Calculated properties

When an O atom (bonded to 2 In and 2 Zn; 3.69 Å from the defect) at interstitial H (charge -1; as a hydroxyl; nearest metals Zn at 2.6 Å, In at 2.7 Å, In at 2.8 Å, Zn at 2.9 Å and Zn at 2.9 Å) in amorphous In-Zn mixed oxide with a molar In-to-Zn ratio of 1:3 is calculated with LAK on r2SCAN geometries (remark: such values missed their lab check; a learned potential made the glass; it may ionize in a larger cell; metals trap two of the electrons, and in HSE06 such forms are almost never as stable as charge +1), the quadrupole coupling C_Q of ¹⁷O is -2.15 MHz.
When dissociation of adsorbed Ru(CH3) into Ru* and CH3* on Ru(0001) is calculated with r2SCAN+rVV10//rev-vdW-DF2 (remark: the same calculation in rev-vdW-DF2 missed its lab check), the activation barrier from the adsorbed reactant is 0.54 eV.